First-principles data

compound & space group & case & theory & remark & result \\
\hline
BaGe$_{3}$TeSe$_{3}$ & Cm, No. 8 & - & r2SCAN & - & hole mass (harmonic mean over directions) 0.628 m_e \\
ScSiTe3 & P-31m & - & LDA & - & hole mass (harmonic mean over directions) 0.282 m_e \\
Po2Bi2S & R-3m & sheet, 2 layers & r2SCAN+D3(BJ) & - & hole mass (harmonic mean over directions) 0.249 m_e \\
SrCaMg$_{4}$As$_{2}$P$_{2}$ & Cmmm, No. 65 & - & WC & doubtful & hole mass (harmonic mean over directions) 0.456 m_e \\
CsRhSe$_{2}$ & P$\bar{3}$m1, No. 164 & - & vdW-DF2 & - & hole mass (harmonic mean over directions) 1.410 m_e; shear modulus (Hill average) 23.72 GPa; Young's modulus (Hill average) 60.33 GPa; elastic constant C11 80.82 GPa; elastic constant C12 27.04 GPa \\
Ga$_{4}$B$_{2}$N$_{4}$AsP & Cm, No. 8 & - & r2SCAN & doubtful & hole mass (harmonic mean over directions) 0.313 m_e \\
AgBS2 & C2/c & - & PBEsol+D3(BJ) & - & hole mass (harmonic mean over directions) 0.741 m_e \\
Sb$_{6}$SeTe$_{8}$ & C2/m, No. 12 & - & r2SCAN+rVV10 & doubtful: the gap is so narrow that the bands may be inverted & hole mass (harmonic mean over directions) 0.080 m_e \\
CaY$_{2}$Se$_{4}$ & Imma, No. 74 & - & MS1 & - & hole mass (harmonic mean over directions) 0.733 m_e \\
As2OS2 & P1 & - & r2SCAN+D3(BJ) & - & hole mass (harmonic mean over directions) 0.516 m_e \\
As$_{2}$S$_{2}$Se & P2$_{1}$/c, No. 14 & freestanding sheet, 2 layers thick & rVV10 & - & hole mass (harmonic mean over directions) 1.569 m_e \\
PbGe3STe3 & Cm & - & r2SCAN & doubtful: it relaxed to a cell whose proportions differ from the given one's by over 8% & hole mass (harmonic mean over directions) 0.292 m_e \\